Calculated properties

| Crystal | Symmetry | Case | Functional | Remark | Result |
|---|---|---|---|---|---|
| SrRh₂Ge₂ | I4/mmm, No. 139 | structure optimized with r2SCAN | r2SCAN meta-GGA | - | ρλ along the a axis at constant λ 24.1 ×10⁻¹⁶ Ω m²; ρλ along the c axis at constant λ 16.8 ×10⁻¹⁶ Ω m²; resistivity × mean free path (constant MFP, based on direction-averaged conductivity) 21.1 ×10⁻¹⁶ Ω m² |
| heterophase boundary joining fcc Ir(111) to C11b-structured WSi₂(110) | - | listed bottom to top, 3:1 surface-cell match, strain ≤ 2.3%, close-packed rows parallel | RPBE | the same calculation in r2SCAN missed its lab check; an idealized interface | work of adhesion of WSi₂ on Ir 4.07 J m⁻² |
| gas-phase dissociation Mo(vinyl)F5 → Mo(vinyl)F4 + F | - | - | B2GP-PLYP-D3(BJ)//ωB97X-D3(BJ) | not checked against measurements | BDE(0 K) 3.09 eV |
| Al₂O₃ on In₃GaZn₂O₈ (both amorphous) | - | O atom (bonded to 2 Al at 1.79 to 1.80 Å, 1 Zn at 2.02 Å and 1 In at 2.41 Å; 3.2 Å from the defect's centre; 0.7 Å into the amorphous In3GaZn2O8 from the interface) at an O vacancy with added NH (charge +3; spin moment 1 μB; 1.0 Å into the amorphous In3GaZn2O8 from the interface) in a stack | r2SCAN ΔSCF on HSE06 geometries | atoms' shifts narrowly missed their lab check; one small model of the interface; the mean of any spin-split line; includes a wider rearrangement of the stack; atoms move off their sites | core-level shift (CLS) of O 1s from its mean binding energy inside the pristine (defect-free) amorphous In₃GaZn₂O₈ 1.89 eV |
| incorporated water (one molecule, as H2O or two hydroxyls) in amorphous In-Ga-Zn-O with [In]:[Ga]:[Zn] = 1:1:2 | - | at a site beside a void where it rests at charge 0 as two hydroxyls, with O bonded to Ga at 1.88 Å, In at 2.18 Å, and O bonded to Zn at 1.99 Å, Ga at 2.06 Å, Zn at 2.09 Å, Fermi level at the conduction band minimum, against water vapour | DD-PBE0 | a learned potential made the glass; not checked against measurements, and a related check on crystals missed; without dispersion; one site in one model | defect formation energy, q = 0 -0.52 eV |
| fluorinated bixbyite In2O3(111), with 3.4 F per nm² | - | ligand transfer F* + SiCl4 → Cl* + SiFCl3, which hands Cl to a top In atom (originally bonded to 3 O and 3 F), 1.78 nm² cell | transition-state theory on ωB97M-V//r2SCAN+rVV10 | r2SCAN+rVV10 missed its lab check on barriers | log10 of the reaction rate per free site (s⁻¹) from the gas at 1 Torr and 150 °C -2.9; log10 of the reaction rate per free site (s⁻¹) from the gas at 1 Torr and 250 °C -2.2; log10 of the reaction rate per free site (s⁻¹) from the gas at 1 Torr and 350 °C -1.7; log10(k/s⁻¹) from the adsorbed state at 150 °C 2.5; log10(k/s⁻¹) from the adsorbed state at 250 °C 4.2; log10(k/s⁻¹) from the adsorbed state at 350 °C 5.4 |
| gaseous AsBr2 | - | name: arsenic dibromide | B2GP-PLYP-D3(BJ)//ωB97X-D3(BJ) | not checked against measurements; a ground state's spin is unsure | adiabatic electron affinity (EA_a) 1.84 eV; negative-ion vertical detachment energy 1.93 eV |
| amorphous InGaO_x (In/Ga = 1/1) | - | In atom (with a share of the trapped electrons; neighbours O at 2.07, 2.13, 2.20 and 2.22 Å; nearest metal Ga at 2.99 Å; 1.97 Å from the defect) at an O vacancy (charge 0; the missing O was bonded to 3 In; nearest metals In at 1.8 Å, In at 2.0 Å, In at 2.0 Å, Ga at 3.2 Å and In at 3.6 Å) | r2SCAN meta-GGA | such values missed their lab check, which had only other elements; a learned potential made the glass | quadrupole coupling constant C_Q of ¹¹⁵In -213 MHz; EFG tensor asymmetry 0.32 |
| gas-phase conversion of HfF₄ to Hf(HCOO)F₃ via protonolysis by HCOOH with release of HF | - | - | transition-state theory with Eckart tunneling on PBE0-D3(BJ)//ωB97X-D3(BJ) | the same calculation in ωB97M-V missed its lab check on rates; overstated, as the saddle lies below the reactants | base-10 logarithm of the limiting high-pressure rate constant k∞ in cm³ molecule⁻¹ s⁻¹ at 100 °C -12.9; base-10 logarithm of the limiting high-pressure rate constant k∞ in cm³ molecule⁻¹ s⁻¹ at 200 °C -13.1; base-10 logarithm of the limiting high-pressure rate constant k∞ in cm³ molecule⁻¹ s⁻¹ at 300 °C -13.2; base-10 logarithm of the limiting high-pressure rate constant k∞ in cm³ molecule⁻¹ s⁻¹ at 400 °C -13.3 |
| the reaction C2H5* + O* → CH3CH* + OH* on Cu(111) | - | - | optB88-vdW//rev-vdW-DF2 | the same calculation in rev-vdW-DF2 missed its lab check | transition-state energy relative to the separately adsorbed reactants 1.16 eV |
| α-quartz SiO2 | P3221 | As on Si's site next to a vacancy of O, charge 0, spin 1/2, about C1 symmetry, nucleus: O with 1 Si at 1.62 Å and 1 As at 1.78 Å, 3.91 Å from the atom with the most spin | r2SCAN on HSE06 geometries | in a test radical the isotropic part was over 25% off the all-electron value | ¹⁷O A_iso -15.9 MHz; ¹⁷O dipolar hyperfine coupling T (A∥ = a_iso + 2T) -3.29 MHz |
| F-covered Si(100)-p(2×1) with all dimers doubly occupied (one F per dimer Si) | - | Cl atom (in Cl3Hf; bonded to Hf; one of 3 alike) of reacted HfCl4 (split into Cl3FHf (with F from the slab, on F) and Cl (on Si)), areal coverage of 0.85 per square nanometer | HSE06 ΔSCF on r2SCAN+rVV10 geometries | its lab check passed, but had no case like this; other products may be lower | Cl 2p3/2 XPS binding energy referred to the vacuum level of the surface before adsorption and calibrated to a single measured peak 204.87 eV |
| TiCl₄ on Si₀.₅Ge₀.₅(100)-(2×1):Cl, one Cl on every dimer atom | - | molecularly adsorbed at 0.82 per nm² | r2SCAN+rVV10 | not checked against measurements; one random arrangement of the alloy | E_ads (negative for stable adsorption) -0.31 eV |
| conversion of adsorbed Al(CH₃)₂Cl and adsorbed IrF₆ into adsorbed Al(CH₃)₂ClF and adsorbed IrF₅ on Al/Ir-terminated IrAl(110) | - | - | harmonic transition-state theory on RPBE//rev-vdW-DF2 | further bonds break past the saddle | log10(k_rev/s⁻¹) at 300 °C, per site at unit coverages -10.5 |
| clean Co(0001) | - | ordered monolayer of the sulfonic acid C8H18O3S (R-SO3H → RSO3* + ½ H2, R = octyl), coverage 3.17 molecules nm⁻², 1 per surface cell | BEEF-vdW on rev-vdW-DF2 geometries | not checked against measurements | monolayer formation energy per molecule from the uncoated substrate and the vapor (negative values favorable) -1.42 eV; work function Φ of the uncoated substrate 5.14 eV |
| silicon-rich amorphous SiN:H containing 13 at.% hydrogen (modeled as Si₅₂N₅₆H₁₆) | - | reaction Si-N + HF → Si-F + H-N of one molecule with one Si-N bond, one representative bond, length 1.75 Å, reacting Si center with 1 H and 3 N neighbors, departing N with 3 Si at 108° and 125° relative to the bond | transition-state theory on r2SCAN+rVV10 | not checked against measurements; the glass is a bond-switching model; may be several orders of magnitude too high; the attacked bond doesn't fully break; no tunnelling or back reaction | log₁₀ k (k in s⁻¹, from the reactant complex, 25 °C) -7.0; log10(r/s⁻¹) for the per-bond rate r at 25 °C and an equilibrium gas pressure of 1 bar -7.0 |
| a-InGaZnO (In:Ga:Zn = 1:3:2) | - | O atom (neighbours Ga at 1.83 Å (which has 4 O), Zn at 1.92 Å (4 O), Zn at 1.92 Å (4 O); 3.5 Å from the defect) at an O vacancy (charge 0; the missing O was bonded to 2 In and 1 Ga; nearest metals Ga at 1.6 Å, In at 1.7 Å, In at 2.2 Å, Zn at 2.7 Å and Ga at 2.7 Å) | LAK on r2SCAN geometries | such values missed their lab check; a learned potential made the glass | ¹⁷O quadrupole coupling constant (C_Q) 4.43 MHz; EFG tensor asymmetry 0.85 |
| clean RuAl(110) surface | - | surface Al atom (bonded to 6 Ru and 2 Al, and to O of the adsorbate; 0.1 Å above the adsorbate-free surface's top heavy atom) beside intact adsorbed CF3COOH, areal coverage of 1.00 per square nanometer | PBEsol ΔSCF on r2SCAN+rVV10 geometries | its lab check passed, but had no case like this | EB(Al 2p3/2) − EB(substrate Al 2p3/2) 0.65 eV |
| amorphous InZnO_x (In/Zn = 1/5) | - | O atom (bonded to 1 In and 2 Zn; to 1 In and 3 Zn without the defect; 1.52 Å from the defect) at interstitial H (charge -1; as a hydroxyl; nearest metals Zn at 2.4 Å, Zn at 2.5 Å, Zn at 2.5 Å, Zn at 2.6 Å and Zn at 2.7 Å) | HSE06 on r2SCAN geometries | such values missed their lab check; a learned potential made the glass; metals trap two of the electrons, and in HSE06 such forms are almost never as stable as charge +1; includes a lasting rearrangement of the glass; the sign means little, as η is near 1 | ¹⁷O quadrupole coupling constant (C_Q) -3.58 MHz |
| He + Ru system (two neutral atoms in free space) | - | lowest-energy spin-unrestricted solution found | scalar-relativistic ωB97M-V | unlike r2SCAN's | excess of α over β electrons at an interatomic distance of 0.125 Å 0.00; excess of α over β electrons at an interatomic distance of 0.15 Å 0.00; excess of α over β electrons at an interatomic distance of 0.25 Å 0.00; excess of α over β electrons at an interatomic distance of 1.8 Å 2 |
| gaseous triethoxyphosphine (P(OEt)3) | - | C atom (bonded to 2 H, O and C; one of 3 alike), isolated molecule | HSE06 ΔSCF on r2SCAN+rVV10 geometries | - | vacuum-referenced C 1s core-level binding energy calibrated against one experimental peak 292.17 eV; C 1s binding energy shift relative to C bonded to 4 H in gas-phase CH₄ 1.33 eV |
| [Cr(NH₃)₃(H₂O)₃]3+ in water | - | octahedrally coordinated, quartet spin state | B3LYP-D4/C-PCM with no outer waters | - | Cr–N distance to coordinated ammonia 2.051 angstrom; Cr–O(water) bond distance 2.042 angstrom |
| tetragonal (P42/nmc) ZrO₂:Ca with Ca at a cation-site fraction of 3.12% and compensating V_O at an O-site fraction of 1.56% | - | relaxed lattice parameters and positions (zero stress), one Zr₃₁CaO₆₃ SQS, no configurational averaging | r2SCAN+rVV10 | not checked against measurements | mean optical dielectric constant 5.04 |
| gaseous FeF2(CO)⁺ | - | sextet, cation of: carbonyldifluoroiron | B2GP-PLYP-D3(BJ)//ωB97X-D3(BJ) | - | quartet-state electronic energy with respect to the sextet state 0.51 eV |
| an O vacancy in amorphous In-Ga-Zn oxide (In:Ga:Zn = 3:1:2) | - | 168-atom sample no. 5 | r2SCAN + transition-state theory | a learned potential made the glass; not checked against measurements | trap-limited defect diffusivity at 100 °C as log10(D in cm²/s), EF at the CBM, trapping in charge state 0 -15.3; trap-limited defect diffusivity at 200 °C as log10(D in cm²/s), EF at the CBM, trapping in charge state 0 -12.3; trap-limited defect diffusivity at 300 °C as log10(D in cm²/s), EF at the CBM, trapping in charge state 0 -10.5; trap-limited defect diffusivity at 400 °C as log10(D in cm²/s), EF at the CBM, trapping in charge state 0 -9.2 |
| an adlayer of dmap on Al-terminated θ-CuAl2(001) | - | 1.46 nm² cell, dmap: 1-dimethylamino-2-propoxide | r2SCAN+rVV10//rev-vdW-DF2 | not checked against measurements; the surface itself rearranges; may be far too high, as forms that rebuild the surface were set aside | average formation energy per adsorbate at a coverage of 4.8 nm⁻², relative to gas-phase CH₄, H₂O, NH₃ and H₂ 3.91 eV |
| hydroxylated monoclinic ZrO2(-111), with 4.5 bridging OH per nm² | - | inhibitor layer of butylphosphonic acid (bound by BuPO3H2 + OH* → PC4H10O3* + H2O), 1.33 nm² cell, 0.8 molecules per nm² | r2SCAN+rVV10 | - | ⟨d(O–Zr)⟩ for bonds to the surface 2.20 angstrom; mean fragment charge (Bader) for the largest adsorbed piece of a molecule -0.76 e; difference in cell dipole moment, inhibited minus uninhibited surface (positive if its positive end points outward) 0.09 e Å |
| interstitial F in amorphous In-Ga-Zn-O with an In:Ga:Zn atomic ratio of 3:2:1 | - | fluoride when the charge is -1, F bridging Zn, In and In at 2.09, 2.15 and 2.34 Å respectively, Fermi level at the CB minimum, chemical potential set by ½F₂ | r2SCAN meta-GGA | a learned potential made the glass; not checked against measurements; one site in one model | defect formation energy, q = -1 -3.08 eV |
| ZnO(0001) (wurtzite, hydroxylated, 5.6 bridging OH/nm²) | - | surface O atom (bonded to H and Zn, and to Sn of the adsorbate; donating an H bond to O; 0.5 Å above the adsorbate-free surface's top heavy atom) beside the adsorbed product of the step O-H* + Sn(NMe2)4 → O-Sn(NMe2)3* + HNMe2, areal coverage of 0.92 per square nanometer | r2SCAN ΔSCF on r2SCAN+rVV10 geometries | its lab check passed, but had no case like this; the slab has an unscreened polarization field; the product may have lower forms | O 1s XPS shift due to final-state effects, measured from the substrate's own peak 0.84 eV |
| one H₂O molecule interacting with a free-standing graphene sheet with a naphthalene-shaped ten-atom vacancy whose 8 edge atoms are each bonded to one H atom | - | TS geometry for crossing the membrane | r2SCAN+rVV10 | - | longest O-H bond length in the molecule 0.966 Å; pore widening, taken as the average in-plane shift of the nearest atoms away from the guest 0.05 angstrom; maximum displacement of the membrane atoms 0.71 angstrom; deformation energy E_def of the sheet 0.04 eV; net spin magnetisation 0.00 μB |
| amorphous InGaZnO₄ with a low mass density of 5.24 g cm⁻³ | - | In atom (bonded to 5 O; 2.73 Å from the defect) at interstitial H (charge +1; as a hydroxyl; nearest metals In at 2.6 Å, In at 2.7 Å, In at 2.7 Å, Zn at 2.7 Å and Zn at 3.6 Å) | HSE06 on r2SCAN geometries | such values missed their lab check, which had only other elements; a learned potential made the glass | quadrupole coupling constant C_Q of ¹¹⁵In 212 MHz |
| gas-phase oxidative addition CoCp(CO) + HCl → CoHCpCl(CO) | - | - | PBE0-D3(BJ)//ωB97X-D3(BJ) | the same calculation in ωB97M-V missed its lab check on activation energies | ΔH‡ (298 K, triplet path, vs. separated reactants) 33.0 kJ/mol |